Calculated properties

r2SCAN+SOC predicts that Pt5Ru (No. 123) has a density of states within about 0.2 eV of the Fermi level of 1.278 states/eV per atom.
GGA-PBEsol predicts that a (100)-oriented BCU surface (No. 63) (film thickness 5.4 Å) has a density of states within about 0.2 eV of the Fermi level of 1.391 states/eV per atom.
GGA-PBEsol predicts that a (10-10)-oriented Al3Ge2Mg3Pt surface (No. 189) (film thickness 17.5 Å) has a density of states within about 0.2 eV of the Fermi level of 0.249 states/eV per atom.
r2SCAN+D4 gives AuCuIn4 (No. 123) a density of states within about 0.2 eV of the Fermi level of 0.322 states/eV per atom.